Computed values

* monoclinic ZrMnO4 (P21/c, No. 14), pressurized to 1.5 GPa: r²SCAN a-axis length 5.488 angstrom, cell length b 4.665 angstrom, c lattice constant 5.486 angstrom, mass per unit volume 5.344 g/cm³, ⟨d_NN⟩ 1.919 angstrom, shortest O–X distance (X in the first shell) 1.860 angstrom
* triclinic MnGeF6 (P-1, No. 2): GGA-PBEsol shear sound speed (polycrystalline) 2.485 km s⁻¹, Debye temperature Θ_D from the average sound velocity 340.5 K
* triclinic C8H7ClO2Ru (P-1, No. 2), biaxially strained by +2% in the (001) plane: r2SCAN+D3(BJ) a-axis length 6.871 angstrom, cell length b 7.718 angstrom, c lattice constant 9.315 angstrom, mass per unit volume 2.002 g/cm³, ⟨d_NN⟩ 1.225 angstrom, shortest Ru–X distance (X in the first shell) 1.860 angstrom
* orthorhombic HfZr5GaSb2 (Amm2, No. 38), biaxially strained by -2% in the (001) plane: vdW-DF3-opt1 near-Fermi-level density of states (DOS, window half-width ≈ 0.2 eV) 0.349 states/eV per atom
* monoclinic AlScGe2O7 (C2, No. 5): r²SCAN mean distance between the aluminum site and the 6 closest atoms 1.931 angstrom
* monoclinic Mg3CdBeSeTe4 (Cm, No. 8): GGA-PBEsol Debye temperature Θ_D from the average sound velocity 197.6 K
* tetragonal Sc5HfMn4 (P4/mmm, No. 123): GGA-PBEsol shear sound speed (polycrystalline) 2.373 km s⁻¹, Debye temperature Θ_D from the average sound velocity 306.7 K
* AuVTe2 (R-3m), at 15 GPa: rSCAN near-Fermi-level density of states (DOS, window half-width ≈ 0.2 eV) 0.397 states/eV per atom